Formula & Case & Functional & Remark & Result \\
\hline
NH2/NH-terminated amorphous Si3N4 (4.3 NH2/nm², 4.3 NH/nm²) & (cyclopentadienyl)tris(dimethylamido)hafnium adsorbed on a full inhibitor layer of acetylacetone (enol) (bound by Hacac + NH2* → C5H7O2* + NH3; 3.4 per nm²), 10 Pa gas pressure, 1.16 nm² cell & transition-state theory on HSE06-D3(BJ)//r²SCAN+rVV10 & not checked against measurements; one patch of a glass that a learned potential made; the slab has a lower form; with estimated vibrations & log10 of the equilibrium site occupancy (fraction of sites) by the intact molecule at 250 °C, neglecting reactions -11.5 \\
adsorbed HBr on Al-terminated Al3Ta(110) & - & optB88-vdW//rev-vdW-DF2 & the same calculation in rev-vdW-DF2 missed its lab check on binding energies & harmonic ΔG_ads at 200 °C, 10 Pa 0.64 eV; harmonic ΔG_ads at 300 °C, 10 Pa 0.84 eV; harmonic ΔG_ads at 400 °C, 10 Pa 1.04 eV \\
reaction Rh(acac)(CO)2* + H* → Rh(CO)2* + Hacac* on Rh(111) precovered with 5.1 H per nm² & 1.57 nm² cell, Hacac: acetylacetone (enol), acac: acetylacetonate & RPBE//rev-vdW-DF2 & the barrier may be too low, as DFT didn't follow the whole path; DFT didn't follow the whole path & energy barrier measured from the isolated adsorbed reactants 1.33 eV \\
aqueous complexation reaction [In(H2O)6]3+ + C3H3NS = [In(C3H3NS)(H2O)5]3+ + H2O & ligand, in any protonation state: thiazole & DLPNO-CCSD(T)/CBS//B3LYP-D4 plus ωB97M-V/SMD solvation with no outer waters & the same calculation in ωB97M-V/SMD missed its lab check; the method's mean absolute error on like measurements is 9.5 log units & decadic logarithm of the complexation constant at 25 °C 2.0 \\
gaseous CaBr2⁻ & doublet, anion of: calcium dibromide & ωB97X-D3(BJ) & - & harmonic vibrational frequency of mode 1 of 3 (ascending order) 50 cm-1; harmonic vibrational frequency of mode 2 of 3 (ascending order) 212 cm-1; harmonic vibrational frequency of mode 3 of 3 (ascending order) 282 cm-1 \\
silicon dangling bond backed by one atom each of germanium, oxygen and silicon with added sulfur close to where HfO2/SiO2 meets Si0.75Ge0.25(001) strained to silicon & interface 1 (upper (001) face of Si0.75Ge0.25 under SiO2), 0.6 Å into Si0.75Ge0.25 & HISS & one site in one model; shallow levels aren't counted; a lower structure may be missing; the passivant also bonds to other atoms; the defect moves or rebonds away from this site & equilibrium charge state with EF = E_VBM of Si0.75Ge0.25 1 e; stable charge state at the CBM of Si0.75Ge0.25 -1 e \\
gaseous MoO2FCl & name: chlorofluorodioxomolybdenum & ωB97X-D3(BJ) & - & Mo partial atomic charge (Hirshfeld) 0.99 e; Hirshfeld net atomic charge on each oxygen -0.30 e; F partial atomic charge (Hirshfeld) -0.23 e; Cl partial atomic charge (Hirshfeld) -0.15 e \\
Al(111) with 0.9 Br per nm² on its terrace & etch step *AlBr2 + *Br → AlBr3(g) (the Al is an adatom, and takes Br from the terrace), 1.10 nm² cell & RPBE//r²SCAN+rVV10 & not checked against measurements & activation energy from the initial state 0.06 eV; reverse activation energy from the adsorbed products 0.26 eV; overall barrier including desorption (largest rise from any state to a later one) 0.51 eV \\
the reaction AlH3(N(CH3)3)* → AlH2(N(CH3)3)* + H* on Ni(111) & - & r²SCAN+rVV10//rev-vdW-DF2 & the same calculation in rev-vdW-DF2 missed its lab check; it probably has a faster way to split & transition-state energy relative to the adsorbed reactant 0.03 eV; apparent activation energy relative to the gas-phase reactant -3.22 eV \\
the gas-phase dissociation BH2F → BHF + H & - & CCSD(T)//ωB97X-D3(BJ) & not checked against measurements & bond dissociation energy at 0 K 4.46 eV \\
one W atom adsorbed on 6% biaxially tensile-strained free-standing pristine monolayer 1H-WSe2 & - & RPBE on r²SCAN+rVV10 geometries & not checked against measurements & activation energy for penetration of the sheet from its lowest-energy site 2.72 eV \\
gas-phase reaction Hf(MeCp)2Me(OMe) + HF → Hf(MeCp)MeF(OMe) + MeCpH & - & r²SCAN-D4//PBE0-D3(BJ) & not checked against measurements; the barrier from the reactants' complex may be much higher & apparent enthalpy barrier of the single step at 298 K, relative to infinitely separated reactants 24.7 kJ/mol \\
supported Mn cluster of 2 atoms on α-SiO2(101) (cristobalite) with 4.9 single SiOH/nm² & lowest in energy among the heaped or upright isomers & r²SCAN+rVV10 & the heaped form may be barely stable, or a saddle; its magnetic state differs between methods & shortest Mn-Mn bond length in the cluster 2.56 Å; d_min(O_surf) 2.21 Å; net Bader charge of the cluster 0.14 e; total Hirshfeld spin moment of the cluster 9.7 Bohr magnetons; metal–support adhesion energy of the whole cluster, with the free cluster held in its adsorbed shape (positive if bound) 0.45 eV \\
PF3⁺ formation from gaseous POF3⁺ by neutral loss of O & - & ωB97M-V//ωB97X-D3(BJ) & not checked against measurements & reaction energy for dissociation at 0 K 4.44 eV \\
the aqueous cleavage of the Si-N bond of SiCl(OH)2-NHSiH3 (a cluster model of nitride with leftover Cl) by H3PO4 & 3 further explicit waters, etchant at 1 mol/L, associative path & ωB97M-V/SMD//B3LYP-D4 & this method missed its lab check & relative free energy of the product complex (PC) at 25 °C, with the sum of the isolated reactants set to zero -28.6 kJ/mol \\
amorphous 1:3:6 indium-gallium-zinc oxide & O atom (neighbours Ga at 1.86 Å (which has 4 O), Zn at 1.95 Å (4 O), Zn at 2.00 Å (3 O), Zn at 2.24 Å (4 O); 2.69 Å from the defect) at an O vacancy (charge 0; the missing O was bonded to 4 Zn; nearest metals Zn at 1.6 Å, Zn at 1.7 Å, Zn at 1.8 Å, Zn at 1.9 Å and Zn at 2.7 Å) & LAK on r²SCAN geometries & such values missed their lab check; a learned potential made the glass & ¹⁷O QCC (C_Q) 3.03 MHz; EFG asymmetry parameter η 0.38 \\